[rMS-RPBEl] hexagonal BaCdOSe in No. 186: average volume per atom = 26.4 Å^3/atom
[HSE] SrLi2GeS2Se2 in C2: formation energy = -1.32 eV atom⁻¹
[GGA-PBEsol] tetragonal ordered Mg0.75Cd0.25S in No. 115: lowest ω_opt(Γ) (< 0 if imaginary) = 59.75 1/cm
[PET-OMAD-S (machine-learned potential)] tetragonal LaAuAl6 in No. 123 (remark: without LO-TO splitting): highest optical phonon frequency at Γ = 406 1/cm
[GGA-PBEsol] tetragonal ordered Ta0.5Nb0.5Pd in No. 99 (remark: without LO-TO splitting): highest optical phonon frequency at Γ = 219 1/cm
[mBJ] In2Ga2AsP2Sb in P2, at 1.5 GPa: computed energy gap = 0.79 eV
[SOGGA] Li3Ru in P63/mmc: average volume per atom = 13.1 Å^3/atom
[SevenNet-l3i5 (machine-learned potential)] cubic NiCuTe in No. 216, at p = 20 GPa: average volume per atom = 14.7 Å^3/atom
[WC] Ba3Zn2 in P-3m1: electronic density of states near the Fermi level (within about 0.2 eV) = 0.923 states/eV per atom
[HSE] orthorhombic CoCuIn2 in No. 44 (remark: doubtful: the cell isn't fully relaxed): formation energy = 0.05 eV atom⁻¹
[HSE06+D3] 2H-WSe2: computed energy gap = 1.52 eV [experiment: band gap = 1.16 eV (single crystal, indirect, photocurrent spectroscopy)]
[r²SCAN] L11 PdPt in R-3m: density ρ = 16.62 g/cm^3, mean distance to the closest neighbouring atom = 2.762 Å, a = 2.762 Å, unit-cell parameter c = 13.67 Å, average nearest-neighbor distance at the 12-coordinate Pt site = 2.772 Å
[optB86b-vdW] tetragonal ordered Ge0.5Si0.5MoSb in No. 115: electronic density of states near the Fermi level (within about 0.2 eV) = 0.795 states/eV per atom
[TM] orthorhombic ZrNb3CN3 in No. 38: electronic density of states near the Fermi level (within about 0.2 eV) = 0.331 states/eV per atom
[GGA-PBEsol] trigonal BaMgZn2Al2 in No. 164: electronic density of states near the Fermi level (within about 0.2 eV) = 0.441 states/eV per atom, Hill-averaged shear modulus G_H = 30.13 GPa, Young's modulus (Voigt–Reuss–Hill average) = 75.22 GPa, C11 = 103.1 GPa, C12 = 34.21 GPa, C13 = 24.91 GPa
[GGA-PBEsol] cubic Cs2NaAlF6 in No. 225 (remark: without LO-TO splitting): highest optical phonon frequency at Γ = 531 1/cm